Simulation summary

Compound, Symmetry, Case, Functional, Remark, Result
monoclinic ZrO2, -, "V_{O}-Mg_{Zr} pair, charge +1, spin 1/2, on the O site with 3 Zr at a mean 2.09 Å, about C1 symmetry, nucleus: Zr with 7 O at 2.05 to 2.31 Å, 2.31 Å from the atom with the most spin", HSE06, this charge is never the stable one, quadrupolar coupling constant of ⁹¹Zr -32.5 MHz; asymmetry parameter of the electric-field-gradient (EFG) tensor 0.37; integrated spin magnetization in the atom's Voronoi volume -0.011 electrons; net s-electron spin within the atom's projector augmented-wave sphere -0.002 electrons; Nd↑ − Nd↓ in the atom's PAW sphere -0.008 electrons
GaN, -, "P_{N}-Cd_{Ga} pair, charge 0, spin 1/2, about Cs symmetry, nucleus: Cd with 3 N at 2.12 to 2.13 Å and 1 P at 2.42 Å, part of the defect, 2.42 Å from the atom with the most spin", DD-PBE0 on HSE06 geometries, -, integrated spin magnetization in the atom's Voronoi volume 0.094 electrons
c-BN, -, "V_{B}-Mg_{B} pair, defect charge -1, electron spin 1/2, point symmetry ~C1", DD-PBE0 on HSE06 geometries, the ground state is unsure, combined contribution of all boron atoms to the net spin magnetisation -0.01 electrons; combined contribution of all magnesium atoms to the net spin magnetisation 0.00 electrons; combined contribution of all nitrogen atoms to the net spin magnetisation 1.01 electrons
"threefold-coordinated C with one dangling bond and three C neighbours, near the SiO2/diamond(111) interface", -, 0.9 Å into the diamond from interface 1, r2SCAN, one site in one model; one charge is only metastable; the same calculation in HSE06 failed its lab check on Si and SiC, transition level above valence band of diamond (+1/0) -0.41 eV
bond scission in SiClI2* yielding SiClI* + I* on Si-terminated HfSi(210) (axes chosen so that b < c < a), -, -, RPBE//rev-vdW-DF2, -, activation barrier relative to the adsorbed reactant 0.06 eV
"fluorinated hexagonal La2O3(0001), with 15.0 F per nm²", -, "band of the La-F stretch of F bonded to three La (mixed with the symmetric La-F stretch of F bonded to two La; antisymmetric La-F stretch of F bonded to three La; one mode per cell), 1.2 nm² cell", PBEsol, "such values missed their lab check in r2SCAN+rVV10; one of several forms of this termination; less sure, as it couples to atoms that were held", harmonic wavenumber 354 cm⁻¹
the reaction CHCHCCCHCHCC* + O* → CCHCCCHCHCC* + OH* on Rh(100), -, -, rev-vdW-DF2, -, "breaking C-H bond distance at the TS 1.37 Å; H···O distance in the TS geometry (bond making) 1.27 Å; magnitude of the imaginary vibrational wavenumber at the saddle point, slab kept rigid 1548 cm⁻¹; net Bader charge of the adsorbate at the transition state -1.50 e; E_ZPE(TS) − E_ZPE(IS) -0.11 eV"
otherwise hydrogen-terminated 4H-SiC(11-20) surface, -, "reaction SiH2Cl* + H* → SiH2* + HCl(g) (elimination from an adsorbed fragment; the group's Cl leaves with the other site's H) at two bonded surface atoms (Si-SiH2Cl and C-H), in-plane supercell area of 1.07 nm²", transition-state theory on HSE06-D3(BJ)//r2SCAN+rVV10, not checked against measurements; the reference surface relaxed to a lower form, log10 of the barrier-crossing rate constant (k in s⁻¹) at 1100 °C 0.4; log10 of the barrier-crossing rate constant (k in s⁻¹) at 1350 °C 2.4; log10 of the barrier-crossing rate constant (k in s⁻¹) at 1600 °C 3.9
one additional Cl atom incorporated in an amorphous Al60Ti40 matrix, -, "in one cell, at the highest saddle of the easiest endless path, with nearby atoms Ti 2.29, Ti 2.30, Ti 2.32, Al 2.39, Al 2.40 Å away, without zero-point energy", r2SCAN, not checked against measurements; the chain of hops may not join up in DFT; for H in metallic glasses such barriers are mostly above the measured ones; a learned potential made the glass, activation energy Qp for permeation from gaseous Cl2 on a per-atom basis 1.53 eV
1T-HfS2, P-3m1, "point defect Au_{i}, under the most favourable growth conditions for the dopant, Δμ_Au = 0 eV relative to the elemental phase", r2SCAN+rVV10 with HSE06 band edges, a lower state may be missing; not checked against measurements, formation energy at the VBM for charge state +2 -0.48 eV; formation energy at the VBM for charge state +1 0.05 eV; energy of defect formation with the Fermi level at the gap centre 0.98 eV
amorphous indium-zinc oxide (1:2 In:Zn), -, "Zn atom (neighbours O at 1.92, 1.94, 1.98 and 2.05 Å; nearest metal Zn at 2.96 Å; 3.49 Å from the defect) at interstitial H (charge +1; as a hydroxyl; nearest metals Zn at 2.5 Å, In at 2.6 Å, Zn at 2.6 Å, Zn at 2.6 Å and In at 3.0 Å)", r2SCAN ΔSCF, "not checked against measurements; a learned potential made the glass; includes a lasting rearrangement of the glass; without the cell's charged background, about 0.2 eV higher per unit of positive charge", "Zn 2p chemical shift in binding energy, referenced to the average of all Zn sites in the defect-free film -0.22 eV"
a-InGaZnO (In:Ga:Zn = 3:1:1), -, "O atom (neighbours Zn at 2.06 Å (which has 4 O), In at 2.14 Å (6 O), In at 2.20 Å (5 O), In at 2.22 Å (5 O); 2.68 Å from the defect) at an O vacancy (charge +2; the missing O was bonded to 2 In and 2 Zn; nearest metals Zn at 2.2 Å, In at 2.5 Å, Zn at 2.6 Å, In at 2.7 Å and Zn at 3.6 Å)", HSE06 ΔSCF on r2SCAN geometries, "not checked against measurements; a learned potential made the glass; without the cell's charged background, about 0.2 eV higher per unit of positive charge", "O 1s chemical shift in binding energy, referenced to the average of all O sites in the defect-free film 0.55 eV"
WSi2, I4/mmm, "point defect Ge_{W}, chemical potentials bounded by the elemental phases or spontaneous vacancy formation, competing compounds not considered", optB86b-vdW on r2SCAN geometries, not checked against measurements; may not be converged with the cell's size, "solution energy of Ge under W-rich conditions, relative to bulk Ge 5.14 eV; solution energy of Ge under Si-rich conditions, relative to bulk Ge 4.22 eV"
α-cristobalite SiO2(101) with 4.9 single silanols per nm², -, "O atom (in C13H17O4Zr; bonded to C and O; accepting an H bond from O; one of 2 alike) of the adsorbed product of the step O-Zr(MeCp)2(OMe)* + O3 → O-Zr(MeCp)(OMe)(MeCpO3)* (earlier: Zr(MeCp)2Me(OMe) binds at O-H and loses Me as CH4), coverage 0.61 per nm²", r2SCAN ΔSCF on r2SCAN+rVV10 geometries, "its lab check passed, but had no case like this; the product may have lower forms; less sure, as electrons probably drifted into a level that the hole pulls down", "O 1s core-level binding energy (CLBE, from the surface's pre-adsorption vacuum level, aligned to one measured peak) 539.30 eV; binding energy offset of the oxygen 1s photoemission peak from the substrate's own peak 1.33 eV; final-state (screening) contribution to the O 1s binding energy shift from the substrate line -0.91 eV"
reaction Ni(CH2CHCH)* → Ni* + CH2CHCH* on Al-terminated NiAl(100), -, -, optB88-vdW//rev-vdW-DF2, the same calculation in rev-vdW-DF2 missed its lab check, activation barrier relative to the adsorbed reactant 0.37 eV
ZrSiO4, I41/amd, Au on Zr's site, r2SCAN, -, "shortest Au–O bond length, q = +3 1.98 Å; gold displacement from the lattice site in the +3 charge state 0.43 Å; shortest Au–O bond length, q = +1 2.02 Å; gold displacement from the lattice site in the +1 charge state 0.41 Å; shortest Au–O bond length, q = 0 2.02 Å; gold displacement from the lattice site in the 0 charge state 0.34 Å"